Computed values

amorphous InGaZnO4, Ga atom (bonded to 4 O; 3.83 Å from the defect) at interstitial H (charge -1; as a hydroxyl; nearest metals Zn at 2.5 Å, Zn at 2.6 Å, In at 2.6 Å, In at 2.8 Å and Ga at 2.9 Å)
functional: LAK on r²SCAN geometries
remark: such values missed their lab check; a learned potential made the glass; metals trap two of the electrons, and in HSE06 such forms are almost never as stable as charge +1; includes a lasting rearrangement of the glass
⁷¹Ga quadrupole coupling C_Q (eQV_zz/h): -16.7 MHz